wurtzite AlN with Mg on 25% of the cation sites and Hf on 25% of the cation sites, with the dopants filling adjacent basal planes in turn, stress-free, Al24Mg12Hf12N48 cell | LDA (remark: the same calculation in r2SCAN+rVV10 missed its lab check) | εxx^∞ (x ⊥ c) 5.52 | ε∞ parallel to c 5.58
wurtzite Al0.67Sc0.33N with Ca on 8.33% of the cation sites and Ti on 8.33% of the cation sites, stress-free, one quasi-random Al24Sc16Ti4Ca4N48 cell | LDA (remark: the same calculation in r2SCAN+rVV10 missed its lab check) | εxx^∞ (x ⊥ c) 5.97 | ε∞ parallel to c 6.37
Li/Ti co-substituted wurtzite GaN with cation-site fractions of 8.33% Li and 16.7% Ti, stress-free, one quasi-random Ga36Ti8Li4N48 cell | PBEsol (remark: the same calculation in r2SCAN+rVV10 missed its lab check) | εxx^∞ (x ⊥ c) 6.43 | ε∞ parallel to c 6.67